DFT results

* GaAl2As2Sb in Imm2: MACE-MPA-0+D3(BJ) (machine-learned potential) V/N 24.5 Å³/atom
* Au1 Pt1 in P-6m2, #187, +0.75% biaxial strain parallel to (0001): EAM (force field) V/N 17.3 Å³/atom
* In2Ga3AlP6 in P3m1: DFT (PBEsol) direction-averaged hole mass m_h (harmonic mean) 0.230 mₑ, arithmetic mean of the Voigt and Reuss shear moduli 42.75 GPa, polycrystalline Young's modulus (Hill) 108.3 GPa, elastic stiffness coefficient c11 140.2 GPa, elastic stiffness coefficient c12 48.00 GPa
* GeSi7 in P-43m, -3.6% biaxial strain in the (001) plane, other dimensions held: DFT-LDA lowest Γ-point phonon frequency excluding acoustic modes (imaginary reported as negative) 60.18 cm⁻¹
* Co1 Fe1 Ni1 in P3m1, #156, +1.5% [0001] uniaxial strain: DFT (PBEsol) DOS near E_F (about ±0.2 eV) 1.229 states/eV per atom, Fermi-surface average of v_F 2.498 10⁵ m/s, spin polarisation near the Fermi level -61.66 %, highest spin magnetic moment among all atomic sites 2.358 Bohr magnetons, strain energy 2.195 meV per atom, uniaxial stress (tension positive) 5.062 GPa
* Nb1 O2 in I41/amd, #141: MACE-MPA-0 (machine-learned potential) total energy with respect to the rutile-type structure -13.20 meV per atom
* tetragonal KNbO3: r2SCAN meta-GGA calculated smallest valence-to-conduction band gap at the same k-point 2.951 eV
* GeSc2Te4 in Cccm: PBE0 (remark: doubtful: it includes the strain energy of another functional's geometry) energy relative to the I-4m2 ordering 7.220 meV per atom